DFT results

r2SCAN meta-GGA run on tetragonal Rh3SnB (space group I4/mcm, no. 140) finished: zz component of the Sn electric-field-gradient tensor in its principal axis system = -10.6 ×10²¹ V/m², EFG asymmetry parameter η at the Sn site = 0.00, zz component of the B electric-field-gradient tensor in its principal axis system = 0.21 ×10²¹ V/m², EFG asymmetry parameter η at the B site = 0.00, B quadrupolar coupling magnitude = 0.208 MHz, highest zero-field quadrupole resonance frequency of the B nuclei = 0.104 MHz
r²SCAN with spin–orbit coupling run on tetragonal Ti2FeAl (space group P4/mmm, no. 123) finished: magnetic polarization J (spin only) = 0.07 T
r²SCAN shifted to the HSE06 gap with spin–orbit coupling run on tetragonal YBiO2I2 (space group P4mm, no. 99) finished: static refractive index n(0) = 2.47, high-frequency dielectric constant = 6.09, index of refraction at 589 nm = 2.69, Δn(λ → ∞) = 0.188, birefringence (λ = 589 nm) = 0.271, photon energy at which the direct absorption coefficient reaches 1 μm⁻¹ = 2.42 eV
r²SCAN+rVV10 run on tetragonal K8SrTe6 (space group I-42m, no. 121) finished: avg. Bader charge (K) = 0.77 e, avg. Bader charge (Sr) = 1.45 e, avg. Bader charge (Te) = -1.27 e
r2SCAN meta-GGA run on monoclinic LaMg9Pd3 (space group C2/m, no. 12) finished: La 5d orbital occupancy per atom = 3.0, EF-referenced center of mass of the occupied La 5d partial DOS = -1.38 eV, La 4f orbital occupancy per atom = 0.1, EF-referenced center of mass of the occupied La 4f partial DOS = -1.37 eV, Pd 4d orbital occupancy per atom = 9.6, EF-referenced center of mass of the occupied Pd 4d partial DOS = -3.05 eV
r²SCAN+rVV10 run on orthorhombic FrMgAuS2 (space group Cmme, no. 67) finished: energy separation between the two highest valence bands = 0.48 eV
r2SCAN meta-GGA run on cubic MgNiRuSi (space group F-43m, no. 216) finished: reflectivity for light of wavelength 450 nm = 41 %, reflectivity for light of wavelength 550 nm = 51 %, reflectivity for light of wavelength 633 nm = 48 %, reflectivity for light of wavelength 650 nm = 49 %
r2SCAN meta-GGA run on rhombohedral Sc3HfPd4 (space group R-3m, no. 166) finished: distance between the nearest hafnium and palladium atoms = 2.75 angstrom, distance between the nearest scandium and palladium atoms = 2.80 angstrom